DFT results

We ran PBEsol on rescaled r2SCAN geometries on an unsupported (100) film with a thickness of 2.2 nm, made of TaN (Fm-3m) (10 atomic layers) and found that its DOS at EF is 0.345 states/(eV atom).

We ran r2SCAN on PBEsol geometries on non-crystalline Ti54Al36N10 (melt-quenched) (remark: a learned potential made the glass) and found that its DOS at EF is 0.74 states/(eV atom).

When an unsupported (0001) film with a thickness of 0.22 nm, made of Re (P6_3/mmc) (1 atomic layer) is calculated with RPBE on rescaled r2SCAN geometries (remark: the relaxation wasn't fully converged), the DOS at EF is 1.36 states/(eV atom).

We ran PBEsol on rescaled r2SCAN geometries on an unsupported (110) film with a thickness of 3.1 nm, made of PtAl (P2_13) (54 atomic layers, both faces Al-terminated and cut 0.65 Å above the next Al/Pt layer) and found that its DOS at EF is 0.228 states/(eV atom).

When a free-standing 0.65 nm diameter [0001] nanowire of TaSi2 (P6222) (15 atoms per repeat, as Ta5Si10) is calculated with r2SCAN (remark: partly reconstructed from the ideal cut), the DOS at EF is 0.222 states/(eV atom).

When an unsupported (100) film with a thickness of 2.9 nm, made of AuAl2 (Fm-3m) (19 atomic layers, both faces Al-terminated) is calculated with r2SCAN, the DOS at EF is 0.369 states/(eV atom).

We ran RPBE on rescaled r2SCAN geometries on an unsupported (112) film with a thickness of 0.66 nm, made of NbP (I4_1md) (6 atomic layers, unlike faces with the top one Nb-terminated, with 3.4 H atoms/nm² adsorbed in an ordered layer on the top face) and found that its Fermi-level DOS normalized per conductor atom is 0.677 states/(eV atom).

When an unsupported (0001) film with a thickness of 1.28 nm, made of WC (P-6m2) (9 atomic layers, both faces W-terminated, with 6.8 F atoms/nm² adsorbed in an ordered layer on the top face) is calculated with PBEsol on rescaled r2SCAN geometries, the Fermi-level DOS normalized per conductor atom is 0.196 states/(eV atom).

When a random distribution of Ag on the Rh sublattice of Rh (Fm-3m) (12.0 per 100 lattice sites) is calculated with PBEsol, the DOS at EF is 1.3 states/(eV atom).

When a random distribution of Cl on the Mo sublattice of Mo (Im-3m) (3.0 per 100 lattice sites) is calculated with r2SCAN on PBEsol geometries, the DOS at EF is 0.55 states/(eV atom).

When randomly placed Ni atoms on Si sites in Ni3Si (Pm-3m) (5.8 per 100 lattice sites, or 23% of the Si sites, begun with parallel moments) is calculated with PBEsol, the DOS at EF is 1.1 states/(eV atom).

When an unsupported (111) film with a thickness of 1.12 nm, made of RuAl (Pm-3m) (13 atomic layers, both faces Al-terminated, with 6.5 F atoms/nm² adsorbed in an ordered layer on the top face) is calculated with PBEsol on rescaled r2SCAN geometries, the Fermi-level DOS normalized per conductor atom is 0.948 states/(eV atom).

When an unsupported (100) film with a thickness of 3.09 nm, made of OsSi (Pm-3m) (21 atomic layers, both faces Si-terminated) is calculated with r2SCAN (remark: magnetic here, unlike the bulk, perhaps spuriously; functionals differ widely on its moments; another spin state competes), the DOS at EF is 0.220 states/(eV atom).

We ran LDA on PBEsol geometries on randomly placed Mg atoms on W sites in W (Im-3m) (6.0 per 100 lattice sites) and found that its DOS at EF is 0.45 states/(eV atom).

We ran PBEsol on a random distribution of Ir on the Al sublattice of Al3Sc (Pm-3m) (2.9 per 100 lattice sites, or 4% of the Al sites) and found that its DOS at EF is 0.35 states/(eV atom).

We ran PBEsol on rescaled r2SCAN geometries on an unsupported (110) film with a thickness of 0.48 nm, made of ZrSi2 (Cmcm) (8 atomic layers, both faces Si-terminated and cut 0.37 Å above the next Si layer) (remark: partly reconstructed from the ideal cut) and found that its DOS at EF is 0.322 states/(eV atom).

When non-crystalline Mo60Si15O25 (melt-quenched) is calculated with r2SCAN on PBEsol geometries (remark: a learned potential made the glass), the DOS at EF is 0.48 states/(eV atom).

When non-crystalline Ti30Si45O25 (melt-quenched) is calculated with r2SCAN on PBEsol geometries (remark: its elements have begun to separate, so it may depend on the cell's size; a learned potential made the glass), the DOS at EF is 0.40 states/(eV atom).

When a random distribution of F on the Rh sublattice of RhAl (Pm-3m) (11.8 per 100 lattice sites, or 24% of the Rh sites) is calculated with PBEsol (remark: the lattice partly rebuilt itself on relaxing), the DOS at EF is 0.24 states/(eV atom).

When a free-standing [2-1-10] nanowire (d = 0.98 nm) of Pd2Al3 (P-3m1) (20 atoms per repeat, as Al12Pd8) is calculated with PBEsol on rescaled r2SCAN geometries, the DOS at EF is 0.326 states/(eV atom).

We ran PBEsol on rescaled r2SCAN geometries on a free-standing 0.82 nm thick (11-20) film of Cu2Al3 (P-3m1) (4 atomic layers) and found that its DOS at EF is 0.294 states/(eV atom).

When randomly placed Ru atoms on Ir sites in Ir (Fm-3m) (5.8 per 100 lattice sites) is calculated with LDA on PBEsol geometries, the DOS at EF is 0.87 states/(eV atom).

We ran PBEsol on a random distribution of Ru on the Ta sublattice of Ta (Im-3m) (12.0 per 100 lattice sites) and found that its DOS at EF is 0.94 states/(eV atom).

When a random distribution of S on the Si sublattice of TiSi2 (Fddd) (11.9 per 100 lattice sites, or 18% of the Si sites) is calculated with PBEsol, the DOS at EF is 0.40 states/(eV atom).

We ran r2SCAN on PBEsol geometries on a random distribution of Ti on the Al sublattice of Al3Ti (I4/mmm) (D022 structure, 3.1 per 100 lattice sites, or 4% of the Al sites, begun with parallel moments) (remark: this functional tends to overestimate metals' moments; relaxed without spin) and found that its DOS at EF is 0.44 states/(eV atom).

When a random distribution of Si on the Al sublattice of CuAl2 (I4/mcm) (6.2 per 100 lattice sites, or 9% of the Al sites) is calculated with LDA on PBEsol geometries, the DOS at EF is 0.31 states/(eV atom).

We ran PBEsol + non-self-consistent spin-orbit coupling on rescaled r2SCAN geometries on an unsupported (100) film with a thickness of 1.67 nm, made of PtAl2 (Fm-3m) (11 atomic layers, both faces Al-terminated) and found that its DOS at EF is 0.356 states/(eV atom).

When a free-standing [110] nanowire (d = 0.93 nm) of TiAl (P4/mmm) (indices of the four-atom cell, 12 atoms per repeat, as Al6Ti6) is calculated with r2SCAN (remark: a lower magnetic state may have been missed; magnetic here, unlike the bulk, perhaps spuriously), the DOS at EF is 0.394 states/(eV atom).

When a free-standing 0.75 nm diameter [100] nanowire of Os2Al3 (I4/mmm) (10 atoms per repeat, as Al6Os4) is calculated with r2SCAN (remark: magnetic here, unlike the bulk, perhaps spuriously; functionals differ widely on its moments; another spin state competes; another spin state is nearly tied, and may conduct very differently), the DOS at EF is 0.637 states/(eV atom).

We ran r2SCAN on PBEsol geometries on a random distribution of Ag on the Al sublattice of Al (Fm-3m) (2.9 per 100 lattice sites) and found that its DOS at EF is 0.37 states/(eV atom).

When non-crystalline Ti45Si30C25 (melt-quenched) is calculated with r2SCAN on PBEsol geometries (remark: some light atoms bonded to each other; a learned potential made the glass), the DOS at EF is 0.48 states/(eV atom).

We ran r2SCAN on PBEsol geometries on non-crystalline Mo45Si30O25 (melt-quenched) (remark: its elements have begun to separate, so it may depend on the cell's size; a learned potential made the glass) and found that its DOS at EF is 0.42 states/(eV atom).